DFT results

| compound | symmetry | system | method | remark | result |
|---|---|---|---|---|---|
| MAX-phase GaTi2C | - | - | MS2 | - | density of states within about 0.2 eV of the Fermi level 0.329 states/eV per atom |
| Si2C3 | #74 | +2.4% biaxial strain in the (010) plane | GFN1-xTB (tight binding) | - | energy relative to the unstrained cell 27.15 meV/atom; mean in-plane stress, positive in tension 15.36 GPa |
| CaS2C2O6F6 | #148 | - | r2SCAN+D3(BJ) | doubtful | hole mass (harmonic mean over directions) 5.601 m_e |
| VTe2 | #186 | - | rev-vdW-DF2 | - | lattice constant a 3.583 Å; lattice constant c 13.57 Å; density 6.738 g/cm³; mean distance to the nearest neighbour 2.695 Å; shortest distance from Te to its first shell of neighbours 2.694 Å; longest distance from Te to its first shell of neighbours 2.697 Å |
| Hg2Pb3SnS6 | P3m1 | - | PBEsol | - | density 7.871 g/cm³; mean distance to the nearest neighbour 2.843 Å; lattice constant a 4.064 Å; lattice constant c 19.68 Å; mean distance from the Hg site to its 6 nearest neighbours 2.782 Å |
| Cu2NiPd3 | #123 | - | LDA | - | magnetic moment 0.21 μB per atom |
| SrMnWO6 | P312 | - | TM | - | volume 13.4 Å³ per atom |
| Hf4Ru5Li | P4/mmm | - | PBEsol | - | volume 15.7 Å³ per atom |